Cu replacing Ag at the coherent twin interface with (111) twin plane in silver (Ag) [Fm-3m, No. 225] (vs. its position in the bulk host) was studied in RPBE on rescaled r2SCAN geometries (VASP) (remark: not checked against measurements), where its site energy at 0.0 Å from the fault center (hexagonal stacking) equals 0.002 eV and its site energy ΔE in a cubic (ABC) stacking environment, 2.4 Å from the central plane of the planar defect equals 0.002 eV.